| Compound | Symmetry | System | Method | Remark | Result |
|---|---|---|---|---|---|
| the reaction SiH2Cl2(g) → 1/2 Si(s) + 1/2 SiCl4(g) + H2(g) | - | - | RPBE//rev-vdW-DF2 | not checked against measurements | electronic reaction energy 0.05 eV; reaction free energy with each gas at 1 bar (200 °C) -0.13 eV; reaction free energy with each gas at 1 bar (300 °C) -0.16 eV; reaction free energy with each gas at 1 bar (400 °C) -0.19 eV |
| gas-phase reaction Nb(OtBu)5 + H2O → Nb(OH)(OtBu)4 + tBuOH | - | - | transition-state theory on ωB97M(2)//PBE0-D3(BJ) | not checked against measurements; the saddle lies below the separated products; the reactants first form a complex; the barrier from the reactants' complex may be much higher | log10 of the rate per molecule in s⁻¹ under 100 Pa of the co-reactant (200 °C) 3.1; log10 of the rate per molecule in s⁻¹ under 100 Pa of the co-reactant (300 °C) 2.8; log10 of the rate per molecule in s⁻¹ under 100 Pa of the co-reactant (400 °C) 2.6 |
| cubic VIr3 | Pm-3m | - | LAK | not checked against measurements | product ρλ of resistivity and mean free path (constant mean free path) 11.1 ×10⁻¹⁶ Ω m² |
| a-In–Ga–Zn–O with cation ratio In:Ga:Zn = 1:2:1 | - | In atom (with a share of the trapped electrons; neighbours O at 2.09, 2.18, 2.24, 2.33 and 2.39 Å; nearest metal Ga at 2.59 Å; 1.96 Å from the defect) at an O vacancy (charge 0; the missing O was bonded to 1 In, 1 Ga and 1 Zn; nearest metals Ga at 1.6 Å, Zn at 1.8 Å, In at 2.0 Å, Zn at 3.4 Å and Ga at 3.5 Å) | HSE06 ΔSCF on r2SCAN geometries | not checked against measurements; a learned potential made the glass | core-level In 3d binding-energy shift (relative to its element's mean in the defect-free film) -0.16 eV |
| a-In–Ga–Zn–O with cation ratio In:Ga:Zn = 2:2:1 | - | O atom (bonded to 3 In and 1 Ga; to 3 In without the defect; 3.67 Å from the defect) at interstitial H (charge -1; as a hydroxyl; nearest metals Ga at 2.4 Å, In at 2.4 Å, Zn at 2.5 Å, Zn at 2.7 Å and In at 3.1 Å) | DFT-r2SCAN | such values missed their lab check; a learned potential made the glass; metals trap two of the electrons, and in HSE06 such forms are almost never as stable as charge +1; includes a lasting rearrangement of the glass | quadrupole coupling C_Q of ¹⁷O -2.75 MHz; field-gradient asymmetry η 0.60 |
| CH3C(CH2)O(ads) → CH3C(CH)O(ads) + H(ads) on TiN(100) with mixed N/Ti termination | - | - | r2SCAN+rVV10//rev-vdW-DF2 | not checked against measurements | reaction energy (each species adsorbed separately) 0.91 eV |
| wurtzite CdSe | - | substitutional Br impurity at the Se site (Br(Se)) | r2SCAN+rVV10 with HSE06 band edges + a hydrogenic model with r2SCAN's band mass | spin-orbit coupling matters here, and is left out; this method missed its lab check | transition level above valence band (+1/0) 1.57 eV; transition level below conduction band (+1/0) 0.02 eV |
| Pca2₁ ZrO2 with 6.25% Te on the cation sites | - | zero stress, one Zr30Te2O64 SQS supercell, coherent switching path through the t-phase | r2SCAN+rVV10 | - | mean travel of the anions relative to the cations 0.561 Å; effective charge of an anion over its travel -1.90 e |